First-principles data

Crystal, Symmetry, Case, Functional, Remark, Result
4H-SiC, P63mc, "As on Si's site next to interstitial F, in its lowest form at each charge", HSE06, not checked against measurements, "lowest eigenvalue of the elastic dipole tensor in charge state 0 (positive for lattice expansion) 13.9 eV; P2 (q = 0), elastic dipole tensor eigenvalue with P1 ≤ P2 ≤ P3 (positive for expansion) 15.2 eV; maximum eigenvalue of the elastic dipole tensor Pij for q = 0 (positive = expansive) 15.8 eV"
alpha-Al2O3, R-3c, "Y on Al's site, in its lowest form at each charge", DD-r2SCAN, the supercell may bias an open shell's anisotropy; not checked against measurements, "lowest eigenvalue of the elastic dipole tensor in charge state +1, with the Fermi level at the VBM (positive for lattice expansion) 22.7 eV; middle of the three eigenvalues of the elastic dipole P, charge state q = +1, Fermi level pinned at the VBM, P > 0 for expansion 23.4 eV; largest eigenvalue of the defect force-dipole tensor at charge +1, with the Fermi level at the valence band edge (positive when the defect expands the lattice) 28.5 eV"
diamond (C), -, "N-C pair (N_{C}–C_{i}), in its lowest form at each charge", HSE06, -, "lowest eigenvalue of the elastic dipole tensor in charge state -1, with the Fermi level at the VBM (positive for lattice expansion) 8.6 eV; middle of the three eigenvalues of the elastic dipole P, charge state q = -1, Fermi level pinned at the VBM, P > 0 for expansion 13.4 eV; largest eigenvalue of the defect force-dipole tensor at charge -1, with the Fermi level at the valence band edge (positive when the defect expands the lattice) 64.8 eV"
monoclinic HfO2, -, "F-vacancy pair (F_{O}–Vac_{O}), in its lowest form at each charge", r²SCAN, not checked against measurements, "lowest eigenvalue of the elastic dipole tensor in charge state +1, with the Fermi level at the VBM (positive for lattice expansion) -4.9 eV; middle of the three eigenvalues of the elastic dipole P, charge state q = +1, Fermi level pinned at the VBM, P > 0 for expansion -0.7 eV; largest eigenvalue of the defect force-dipole tensor at charge +1, with the Fermi level at the valence band edge (positive when the defect expands the lattice) 1.6 eV"
AlN, -, "C-vacancy pair (C_{N}–Vac_{N}), in its lowest form at each charge", DD-r2SCAN, not checked against measurements, "lowest eigenvalue of the elastic dipole tensor in charge state +1, with the Fermi level at the VBM (positive for lattice expansion) 6.9 eV; middle of the three eigenvalues of the elastic dipole P, charge state q = +1, Fermi level pinned at the VBM, P > 0 for expansion 7.2 eV; largest eigenvalue of the defect force-dipole tensor at charge +1, with the Fermi level at the valence band edge (positive when the defect expands the lattice) 11.1 eV"
Ta, Im-3m, "Mo on Ta's site next to a vacancy of Ta, in the lowest form on its migration path", r²SCAN, the same calculation in PBEsol missed its lab check, lowest eigenvalue of the elastic dipole tensor (positive for lattice expansion) -14.5 eV; middle principal value of the elastic dipole tensor Pij (positive = expands the crystal) -13.1 eV; maximum eigenvalue of the elastic dipole tensor Pij (positive = expansive) -13.1 eV
MnP-type NiSi, Pnma, "vanadium (V, which isn't a vacancy) on Ni's site", GGA-PBEsol, not checked against measurements, lowest eigenvalue of the elastic dipole tensor (positive for lattice expansion) 3.4 eV; middle principal value of the elastic dipole tensor Pij (positive = expands the crystal) 5.1 eV; maximum eigenvalue of the elastic dipole tensor Pij (positive = expansive) 7.9 eV
β-Si3N4, P63/m, "interstitial Ti, in its lowest form at each charge", r²SCAN, the supercell may bias an open shell's anisotropy; not checked against measurements, "lowest eigenvalue of the elastic dipole tensor in charge state +2, with the Fermi level at the VBM (positive for lattice expansion) 1.8 eV; middle of the three eigenvalues of the elastic dipole P, charge state q = +2, Fermi level pinned at the VBM, P > 0 for expansion 5.8 eV; largest eigenvalue of the defect force-dipole tensor at charge +2, with the Fermi level at the valence band edge (positive when the defect expands the lattice) 5.8 eV"
GaAs, -, "P-vacancy pair (P_{As}–Vac_{As}), in the lowest form on its migration path", r²SCAN, a rival form or path lies close; this method missed its lab check, "lowest eigenvalue of the elastic dipole tensor in charge state +1, with the Fermi level at the VBM (positive for lattice expansion) -12.1 eV; middle of the three eigenvalues of the elastic dipole P, charge state q = +1, Fermi level pinned at the VBM, P > 0 for expansion -3.6 eV; largest eigenvalue of the defect force-dipole tensor at charge +1, with the Fermi level at the valence band edge (positive when the defect expands the lattice) -1.1 eV"
A-type La2O3, -, "H-H pair (H_{i}–H_{i}), in its lowest form at each charge", HSE06, not checked against measurements, "lowest eigenvalue of the elastic dipole tensor in charge state +2, with the Fermi level at the VBM (positive for lattice expansion) 9.7 eV; middle of the three eigenvalues of the elastic dipole P, charge state q = +2, Fermi level pinned at the VBM, P > 0 for expansion 11.6 eV; largest eigenvalue of the defect force-dipole tensor at charge +2, with the Fermi level at the valence band edge (positive when the defect expands the lattice) 16.4 eV"
GaN, -, "Ge interstitial, in the lowest form on its migration path", GGA-PBEsol, a rival form or path lies close; not checked against measurements, "lowest eigenvalue of the elastic dipole tensor in charge state +2, with the Fermi level at the VBM (positive for lattice expansion) 19.5 eV; middle of the three eigenvalues of the elastic dipole P, charge state q = +2, Fermi level pinned at the VBM, P > 0 for expansion 24.3 eV; largest eigenvalue of the defect force-dipole tensor at charge +2, with the Fermi level at the valence band edge (positive when the defect expands the lattice) 31.1 eV"
beta-Ga2O3, -, "Tc dopant on a Ga site, in its lowest form at each charge", HSE06, the supercell may bias an open shell's anisotropy; not checked against measurements, "lowest eigenvalue of the elastic dipole tensor in charge state +1, with the Fermi level at the VBM (positive for lattice expansion) 2.8 eV; middle of the three eigenvalues of the elastic dipole P, charge state q = +1, Fermi level pinned at the VBM, P > 0 for expansion 4.5 eV; largest eigenvalue of the defect force-dipole tensor at charge +1, with the Fermi level at the valence band edge (positive when the defect expands the lattice) 5.0 eV"